Relaxed structures from a DFT study of the reaction HCl* → Cl* + H* on Si-terminated PtSi(011) (axes b < a < c) precovered with 6.3 Cl per nm²

They can include metastable forms and reference structures, such as a clean host or a free molecule. Learned potentials proposed many of the starting structures, and made any amorphous part.

A slab (Cl10Pt48Si48), relaxed in rev-vdW-DF2 with the first 48 atoms held:
106
Lattice="13.2958 0 0 -5.9615 11.8844 0 0 0 25" pbc="T T F"
Si 6.135 1.099 6
Si 12.101 1.52 6
Si 1.321 4.07 6
Si 7.286 4.491 6
Si -3.494 7.041 6
Si 2.472 7.462 6
Si 4.988 10.012 6
Si -2.342 10.433 6
Pt 3.877 0.831 6.859
Pt 8.06 2.352 6.859
Pt -0.938 3.802 6.859
Pt 3.245 5.323 6.859
Pt 7.544 6.773 6.859
Pt -1.569 8.294 6.859
Pt 2.729 9.744 6.859
Pt 6.912 11.265 6.859
Pt 10.164 0.376 7.21
Pt 1.167 1.826 7.21
Pt 5.35 3.347 7.21
Pt 9.648 4.797 7.21
Pt 0.535 6.318 7.21
Pt 4.834 7.768 7.21
Pt -4.279 9.289 7.21
Pt 0.019 10.739 7.21
Si 7.906 0.108 8.069
Si 10.422 2.658 8.069
Si 3.091 3.079 8.069
Si 5.607 5.629 8.069
Si -1.723 6.051 8.069
Si 0.793 8.601 8.069
Si 6.758 9.022 8.069
Si -4.021 11.572 8.069
Si 4.608 0.151 9.099
Si 7.124 2.701 9.099
Si -0.206 3.122 9.099
Si 2.31 5.672 9.099
Si 8.275 6.093 9.099
Si -2.505 8.643 9.099
Si 3.461 9.065 9.099
Si 5.977 11.615 9.099
Pt 0.567 0.984 9.958
Pt 4.866 2.433 9.958
Pt 9.049 3.955 9.958
Pt 0.051 5.405 9.958
Pt 4.234 6.926 9.958
Pt 8.533 8.376 9.958
Pt -0.58 9.897 9.958
Pt 3.719 11.347 9.958
Pt 6.935 0.459 10.262
Pt 11.16 1.957 10.27
Pt 2.141 3.432 10.312
Pt 6.359 4.933 10.305
Pt -2.691 6.417 10.274
Pt 1.555 7.896 10.269
Pt 5.805 9.395 10.286
Pt -3.26 10.906 10.278
Si 8.921 1.648 11.071
Si -1.955 4.274 11.069
Si 4.121 4.609 11.109
Si 6.526 7.246 11.093
Si -0.691 7.595 11.082
Si 1.715 10.204 11.079
Si 7.779 10.59 11.123
Si 2.862 1.293 11.183
Si -0.534 1.191 12.186
Si 5.55 1.625 12.221
Si 8.041 4.189 12.286
Si 0.727 4.58 12.257
Si 3.225 7.183 12.286
Si 9.213 7.525 12.268
Si -1.606 10.14 12.272
Si 4.384 10.531 12.298
Pt -3.952 9.806 12.89
Pt 1.421 2.264 12.98
Pt 0.385 11.299 13.046
Pt 10.476 0.951 13.056
Pt 5.706 3.921 13.115
Pt 10.039 5.351 13.072
Pt 0.873 6.899 13.056
Pt 5.231 8.355 13.061
Pt 7.837 1.899 13.165
Pt -1.246 3.394 13.154
Pt 3.046 4.947 13.165
Pt 7.264 6.37 13.177
Pt -1.785 7.831 13.177
Pt 2.413 9.335 13.176
Pt 3.671 0.563 13.308
Pt 6.705 10.864 13.271
Si 9.785 3.125 14.115
Si -0.996 5.679 14.107
Si 5.01 6.112 14.119
Si 7.491 8.702 14.105
Si 0.14 9.073 14.109
Si 2.639 11.623 14.117
Si 0.828 0.493 14.483
Si 4.399 2.529 14.53
Cl 2.791 3.533 15.559
Cl -3.431 11.541 15.566
Cl -0.251 1.206 16.117
Cl 9.403 3.309 16.134
Cl -0.616 5.388 16.118
Cl 4.678 6.392 16.138
Cl 7.936 8.4 16.101
Cl -0.275 9.291 16.122
Cl 2.973 11.382 16.139
Cl 5.497 1.857 16.163
